Simulation summary

hexagonal YAlO3 [P63/mmc] by PBE => enthalpy of formation -3.2 eV per atom [observed: YAlO3 (perovskite, Pnma): formation enthalpy = -1813.4 kJ/mol (298 K)]
orthorhombic CsC₈ [Fddd] by RPBE => enthalpy of formation -0.2 eV per atom [observed: CsC8 (phase not stated): formation enthalpy = -84.5 kJ/mol, or -0.0973 eV/atom (from graphite and excess metal)]
beta-Ge3N4 [P63/m], started as P63 by r2SCAN+D3(BJ) (remark: doubtful: it includes the strain energy of another functional's geometry) => enthalpy of formation -0.2 eV per atom [observed: Ge3N4 (phase not stated): formation enthalpy = -68.2 kJ/mol (298 K)]
rhombohedral ordered Hf₀.₂₅Ti₀.₇₅N [R3̄m] by PET-OMAD-S (machine-learned potential) => enthalpy of formation -1.9 eV per atom
trigonal Al₆P₅As [P3m1] by PW91 (remark: doubtful: it includes the strain energy of another functional's geometry) => enthalpy of formation -0.6 eV per atom
orthorhombic AuCuIn₈ [C222] by PBE (remark: doubtful: it includes the strain energy of another functional's geometry) => enthalpy of formation 0.0 eV per atom
monoclinic ordered GaP₀.₈As₀.₂ [Cm] by AM05 => enthalpy of formation -0.4 eV per atom
orthorhombic Fe₂Co₃MnNi₂ [Pmmm] by PET-OMat-S (machine-learned potential) => enthalpy of formation 0.0 eV per atom
orthorhombic Ti₃MoSi₄ [Pmmm] by TPSS => enthalpy of formation -0.5 eV per atom
α-ScHO₂ by MACE-MPA-0+D3(BJ) (machine-learned potential) => enthalpy of formation -2.8 eV per atom [observed: ScHO2 (orthorhombic): formation enthalpy = -1093.3 kJ/mol, or -2.8328 eV/atom (298 K)]
BaSrTi2Se6 [P4/mmm] by r2SCAN (remark: doubtful: it includes the strain energy of another functional's geometry) => enthalpy of formation -1.6 eV per atom
monoclinic ordered Ga₀.₈₇₅Al₀.₁₂₅P₀.₃₇₅As₀.₆₂₅ [Cm] by PET-OMAD-S (machine-learned potential) => enthalpy of formation -0.4 eV per atom